First-principles data

When Ba6Ge2ON in Fm-3m is calculated with r²SCAN+rVV10, the unscreened Drude plasma frequency ħω_p is 2.35 eV, the position of the lowest plasmon resonance is 0.91 eV, the transparency window width above the plasmon energy is 0.00 eV, the solar absorptance at zero transmittance is 67 %, the light transmittance τv of a 10 nm layer is 45 % and the interband ε2 averaged over 800–2500 nm is 3.6.

When trigonal K3Li2AlF9 in No. 164 is calculated with r2SCAN, the unscreened Drude plasma frequency ħω_p is 0.87 eV, the minimum Drude plasma frequency over polarization directions is 0.03 eV, the position of the lowest plasmon resonance is 1.44 eV, the transparency window width above the plasmon energy is 10.41 eV, the solar absorptance at zero transmittance is 85 % and the light transmittance τv of a 10 nm layer is 100 %.

We ran r2SCAN on Hf4CS5 in C2/m and found that its unscreened Drude plasma frequency ħω_p is 3.31 eV, its minimum Drude plasma frequency over polarization directions is 2.13 eV, its position of the lowest plasmon resonance is 1.33 eV, its transparency window width above the plasmon energy is 0.41 eV, its solar absorptance at zero transmittance is 62 % and its light transmittance τv of a 10 nm layer is 34 %.

We ran r2SCAN on La4YS5 in I4/m and found that its unscreened Drude plasma frequency ħω_p is 5.24 eV, its position of the lowest plasmon resonance is 12.05 eV, its −Re(ε)/Im(ε) at a wavelength of 633 nm is 1.6, its solar absorptance at zero transmittance is 35 %, its light transmittance τv of a 10 nm layer is 76 % and its hyperbolic bandwidth is 0.00 eV.

We ran r2SCAN on La2Ni7Al12 in P-6 and found that its unscreened Drude plasma frequency ħω_p is 3.00 eV, its minimum Drude plasma frequency over polarization directions is 1.84 eV, its position of the lowest plasmon resonance is 15.27 eV, its solar absorptance at zero transmittance is 42 %, its light transmittance τv of a 10 nm layer is 23 % and its hyperbolic bandwidth is 0.00 eV.

We ran r2SCAN on orthorhombic CaYPt10 in No. 47 and found that its unscreened Drude plasma frequency ħω_p is 5.28 eV, its minimum Drude plasma frequency over polarization directions is 4.71 eV, its position of the lowest plasmon resonance is 21.27 eV, its −Re(ε)/Im(ε) at a wavelength of 633 nm is 0.55, its solar absorptance at zero transmittance is 31 % and its light transmittance τv of a 10 nm layer is 23 %.

When half-Heusler ZrRuSb is calculated with r2SCAN, the unscreened Drude plasma frequency ħω_p is 4.06 eV, the position of the lowest plasmon resonance is 1.03 eV, the transparency window width above the plasmon energy is 0.00 eV, the solar absorptance at zero transmittance is 58 %, the light transmittance τv of a 10 nm layer is 51 % and the interband ε2 averaged over 800–2500 nm is 2.9.

When LaNbPO in P4/nmm is calculated with r2SCAN, the unscreened Drude plasma frequency ħω_p is 3.14 eV, the minimum Drude plasma frequency over polarization directions is 0.59 eV, the position of the lowest plasmon resonance is 15.36 eV, the solar absorptance at zero transmittance is 62 %, the light transmittance τv of a 10 nm layer is 39 % and the hyperbolic bandwidth is 0.48 eV.

When rhombohedral BaMgAg2 in No. 166 is calculated with r2SCAN, the unscreened Drude plasma frequency ħω_p is 4.94 eV, the minimum Drude plasma frequency over polarization directions is 3.42 eV, the position of the lowest plasmon resonance is 7.67 eV, the −Re(ε)/Im(ε) at a wavelength of 633 nm is 1.4, the solar absorptance at zero transmittance is 32 % and the light transmittance τv of a 10 nm layer is 55 %.

When tetragonal MgNiRh4Ga2 in No. 123 is calculated with r2SCAN, the unscreened Drude plasma frequency ħω_p is 4.09 eV, the minimum Drude plasma frequency over polarization directions is 3.81 eV, the position of the lowest plasmon resonance is 17.28 eV, the −Re(ε)/Im(ε) at a wavelength of 633 nm is 0.08, the solar absorptance at zero transmittance is 41 % and the light transmittance τv of a 10 nm layer is 20 %.

We ran r2SCAN on Zr3Ti3GeSi2 in P-62m and found that its unscreened Drude plasma frequency ħω_p is 2.67 eV, its minimum Drude plasma frequency over polarization directions is 1.74 eV, its position of the lowest plasmon resonance is 17.66 eV, its −Re(ε)/Im(ε) at a wavelength of 633 nm is 0.30, its solar absorptance at zero transmittance is 45 % and its light transmittance τv of a 10 nm layer is 33 %.

We ran r2SCAN on Heusler Ru2MnSi and found that its unscreened Drude plasma frequency ħω_p is 3.93 eV, its position of the lowest plasmon resonance is 20.11 eV, its solar absorptance at zero transmittance is 47 %, its light transmittance τv of a 10 nm layer is 18 % and its interband ε2 averaged over 800–2500 nm is 17.

We ran r2SCAN on orthorhombic Lu3Ni2Ge3 in No. 63 and found that its unscreened Drude plasma frequency ħω_p is 2.76 eV, its minimum Drude plasma frequency over polarization directions is 2.18 eV, its position of the lowest plasmon resonance is 16.31 eV, its solar absorptance at zero transmittance is 49 %, its light transmittance τv of a 10 nm layer is 29 % and its hyperbolic bandwidth is 0.00 eV.

When monoclinic TiPdAu4 in No. 12 is calculated with r2SCAN, the unscreened Drude plasma frequency ħω_p is 3.27 eV, the minimum Drude plasma frequency over polarization directions is 3.10 eV, the solar absorptance at zero transmittance is 40 %, the light transmittance τv of a 10 nm layer is 16 %, the hyperbolic bandwidth is 0.00 eV and the interband ε2 averaged over 800–2500 nm is 43.

We ran r2SCAN on orthorhombic CaAgAu2 in No. 63 and found that its unscreened Drude plasma frequency ħω_p is 5.70 eV, its minimum Drude plasma frequency over polarization directions is 5.39 eV, its position of the lowest plasmon resonance is 11.05 eV, its −Re(ε)/Im(ε) at a wavelength of 633 nm is 1.4, its solar absorptance at zero transmittance is 26 % and its light transmittance τv of a 10 nm layer is 38 %.

When tetragonal V4CrMn5 in No. 123 is calculated with r2SCAN, the unscreened Drude plasma frequency ħω_p is 4.33 eV, the position of the lowest plasmon resonance is 15.47 eV, the solar absorptance at zero transmittance is 47 %, the light transmittance τv of a 10 nm layer is 27 %, the hyperbolic bandwidth is 0.00 eV and the interband ε2 averaged over 800–2500 nm is 20.

We ran r2SCAN on cubic ScMgZnAl in No. 216 and found that its unscreened Drude plasma frequency ħω_p is 4.05 eV, its position of the lowest plasmon resonance is 13.46 eV, its solar absorptance at zero transmittance is 40 %, its light transmittance τv of a 10 nm layer is 23 % and its interband ε2 averaged over 800–2500 nm is 46.

When tetragonal La3Al2O7 in No. 139 is calculated with r2SCAN, the unscreened Drude plasma frequency ħω_p is 1.88 eV, the minimum Drude plasma frequency over polarization directions is 0.50 eV, the position of the lowest plasmon resonance is 0.78 eV, the onset of interband transitions is 0.81 eV, the transparency window width above the plasmon energy is 0.03 eV and the solar absorptance at zero transmittance is 81 %.

We ran r2SCAN on monoclinic NdCo2B2 in No. 14 and found that its unscreened Drude plasma frequency ħω_p is 2.12 eV, its minimum Drude plasma frequency over polarization directions is 1.41 eV, its position of the lowest plasmon resonance is 15.15 eV, its −Re(ε)/Im(ε) at a wavelength of 633 nm is 0.08, its solar absorptance at zero transmittance is 45 % and its light transmittance τv of a 10 nm layer is 26 %.

When TaPd4Pt4 in I4/mmm is calculated with r2SCAN, the unscreened Drude plasma frequency ħω_p is 5.24 eV, the minimum Drude plasma frequency over polarization directions is 4.75 eV, the −Re(ε)/Im(ε) at a wavelength of 633 nm is 0.13, the solar absorptance at zero transmittance is 34 %, the light transmittance τv of a 10 nm layer is 16 % and the hyperbolic bandwidth is 0.00 eV.

When tetragonal V4Cr3Al in No. 123 is calculated with r2SCAN, the unscreened Drude plasma frequency ħω_p is 3.57 eV, the minimum Drude plasma frequency over polarization directions is 3.48 eV, the position of the lowest plasmon resonance is 18.20 eV, the solar absorptance at zero transmittance is 43 %, the light transmittance τv of a 10 nm layer is 14 % and the hyperbolic bandwidth is 0.00 eV.

When monoclinic Hf2Zr2C3 in No. 12 is calculated with r2SCAN, the unscreened Drude plasma frequency ħω_p is 3.71 eV, the minimum Drude plasma frequency over polarization directions is 2.73 eV, the position of the lowest plasmon resonance is 16.63 eV, the solar absorptance at zero transmittance is 53 %, the light transmittance τv of a 10 nm layer is 34 % and the hyperbolic bandwidth is 0.00 eV.

We ran r2SCAN on Zr3Pd2Pt in P21/m and found that its unscreened Drude plasma frequency ħω_p is 2.60 eV, its minimum Drude plasma frequency over polarization directions is 2.36 eV, its position of the lowest plasmon resonance is 14.27 eV, its −Re(ε)/Im(ε) at a wavelength of 633 nm is 0.12, its solar absorptance at zero transmittance is 44 % and its light transmittance τv of a 10 nm layer is 28 %.

We ran r²SCAN+rVV10 on AgTe3 in Im-3m and found that its unscreened Drude plasma frequency ħω_p is 6.81 eV, its position of the lowest plasmon resonance is 2.89 eV, its transparency window width above the plasmon energy is 0.00 eV, its −Re(ε)/Im(ε) at a wavelength of 633 nm is 3.8, its solar absorptance at zero transmittance is 18 % and its light transmittance τv of a 10 nm layer is 54 %.

When hexagonal SrPd3Cu2 in No. 191 is calculated with r2SCAN, the unscreened Drude plasma frequency ħω_p is 4.05 eV, the minimum Drude plasma frequency over polarization directions is 3.75 eV, the position of the lowest plasmon resonance is 7.16 eV, the −Re(ε)/Im(ε) at a wavelength of 633 nm is 0.23, the solar absorptance at zero transmittance is 42 % and the light transmittance τv of a 10 nm layer is 24 %.

When hexagonal ordered Nb2In0.5Ga0.5B in No. 187 is calculated with r2SCAN, the unscreened Drude plasma frequency ħω_p is 2.98 eV, the minimum Drude plasma frequency over polarization directions is 2.67 eV, the position of the lowest plasmon resonance is 19.15 eV, the solar absorptance at zero transmittance is 49 %, the light transmittance τv of a 10 nm layer is 26 % and the hyperbolic bandwidth is 0.00 eV.

We ran r2SCAN on monoclinic YSc2ZrN4 in No. 10 and found that its unscreened Drude plasma frequency ħω_p is 4.91 eV, its minimum Drude plasma frequency over polarization directions is 4.79 eV, its position of the lowest plasmon resonance is 1.77 eV, its transparency window width above the plasmon energy is 0.77 eV, its solar absorptance at zero transmittance is 51 % and its light transmittance τv of a 10 nm layer is 92 %.

We ran r2SCAN on hexagonal ordered PtSb0.75As0.25 in No. 187 and found that its unscreened Drude plasma frequency ħω_p is 5.83 eV, its minimum Drude plasma frequency over polarization directions is 5.44 eV, its position of the lowest plasmon resonance is 17.64 eV, its −Re(ε)/Im(ε) at a wavelength of 633 nm is 0.90, its solar absorptance at zero transmittance is 29 % and its light transmittance τv of a 10 nm layer is 26 %.

When orthorhombic NiCuGa2 in No. 62 is calculated with r2SCAN, the unscreened Drude plasma frequency ħω_p is 5.56 eV, the minimum Drude plasma frequency over polarization directions is 4.36 eV, the position of the lowest plasmon resonance is 15.31 eV, the solar absorptance at zero transmittance is 39 %, the light transmittance τv of a 10 nm layer is 18 % and the hyperbolic bandwidth is 0.00 eV.

When tetragonal Pt12AgSb3 in No. 123 is calculated with r2SCAN, the unscreened Drude plasma frequency ħω_p is 2.21 eV, the minimum Drude plasma frequency over polarization directions is 1.98 eV, the position of the lowest plasmon resonance is 22.84 eV, the solar absorptance at zero transmittance is 41 %, the light transmittance τv of a 10 nm layer is 11 % and the hyperbolic bandwidth is 0.00 eV.

We ran r2SCAN on tetragonal Zr5Te4 in No. 87 and found that its unscreened Drude plasma frequency ħω_p is 2.49 eV, its minimum Drude plasma frequency over polarization directions is 2.39 eV, its position of the lowest plasmon resonance is 18.21 eV, its −Re(ε)/Im(ε) at a wavelength of 633 nm is 0.07, its solar absorptance at zero transmittance is 50 % and its light transmittance τv of a 10 nm layer is 41 %.

When tetragonal Pt2AuGa2 in No. 127 is calculated with r2SCAN, the unscreened Drude plasma frequency ħω_p is 5.55 eV, the minimum Drude plasma frequency over polarization directions is 4.84 eV, the position of the lowest plasmon resonance is 13.78 eV, the −Re(ε)/Im(ε) at a wavelength of 633 nm is 0.08, the solar absorptance at zero transmittance is 41 % and the light transmittance τv of a 10 nm layer is 24 %.